FeNi5Pt2 in I4/mmm | DFT-r2SCAN | L* (CIELAB colour): 87 | a* (CIELAB colour): -1 | b* coordinate in CIELAB colour space: 4 | metric chroma C*_ab: 4
Ca2Pd3Bi4 in I4/mmm | r²SCAN+rVV10 | L* (CIELAB colour): 76 | a* (CIELAB colour): 8 | b* coordinate in CIELAB colour space: 12 | metric chroma C*_ab: 14
Ca3Ag8Ga3 in Immm | DFT-r2SCAN | L* (CIELAB colour): 89 | a* (CIELAB colour): 0.00 | b* coordinate in CIELAB colour space: 2 | metric chroma C*_ab: 2
Y3As2S in P-3m1 | DFT-r2SCAN | L* (CIELAB colour): 58 | a* (CIELAB colour): 0.00 | b* coordinate in CIELAB colour space: -9 | metric chroma C*_ab: 9
Ti2TaCu in P4/mmm | DFT-r2SCAN | L* (CIELAB colour): 79 | a* (CIELAB colour): 6 | b* coordinate in CIELAB colour space: 4 | metric chroma C*_ab: 8
Zr4CuZn in P4/mcc | DFT-r2SCAN | L* (CIELAB colour): 81 | a* (CIELAB colour): 0.00 | b* coordinate in CIELAB colour space: 4 | metric chroma C*_ab: 4
TaTe3 in Cmcm | r²SCAN+rVV10 | L* (CIELAB colour): 71 | a* (CIELAB colour): 1 | b* coordinate in CIELAB colour space: -5 | metric chroma C*_ab: 5
La2Ni3Zn5 in P-4m2 | DFT-r2SCAN | L* (CIELAB colour): 83 | a* (CIELAB colour): 1 | b* coordinate in CIELAB colour space: 6 | metric chroma C*_ab: 6